{"compound": "gas-phase reaction TiHBr3 → TiBr2 + HBr", "method": "ωB97M-V//PBE0-D3(BJ)", "remark": "not checked against measurements; the functionals disagree widely; spin-contaminated; the products need a change of spin", "one-step enthalpic barrier at 298 K [kJ/mol]": 188.1, "G_TS − G_reactants at 298 K and 1 bar, single step [kJ/mol]": 180, "G_TS − G_reactants at 500 K and 1 bar, single step [kJ/mol]": 176, "G_TS − G_reactants at 700 K and 1 bar, single step [kJ/mol]": 172}
{"compound": "Hf₀.₅Zr₀.₅O₂:Y,Ge (P21/c monoclinic), Y on 6.25% and Ge on 3.12% of cation sites, compensating vacancies on 1.56% of O sites", "system": "stress-free, one quasi-random Zr15Hf14Y2GeO63 cell", "method": "DFT-HSE06", "remark": "not checked against measurements", "shortest axis of the pseudocubic unit cell [Å]": 5.167, "intermediate pseudocubic lattice parameter [Å]": 5.194, "max(a_pc, b_pc, c_pc) [Å]": 5.329}
{"compound": "TaCl⁻ + OH dissociation channel of gas-phase TaCl(OH)⁻", "method": "ωB97M-V//ωB97X-D3(BJ)", "remark": "not checked against measurements; includes a large, rough spin-orbit shift; a ground state's spin is unsure", "dissociation energy at 0 K [eV]": 5.53}
{"compound": "InGaZnO4 (R3m) with Ti on 11.1% of the In sites (1.4×10²¹ cm⁻³)", "system": "crystal with Ga and Zn in separate layers, periodic array of neutral dopants, at the undoped r2SCAN lattice, no spin-orbit coupling", "method": "LAK on r²SCAN geometries", "remark": "not checked against measurements; its carriers are neither clearly free nor bound", "M_tot per dopant [μB]": 0.75, "site-projected magnetic moment of Ti [μB]": 0.65, "mag. moment on the atoms bonded to Ti [μB]": -0.03}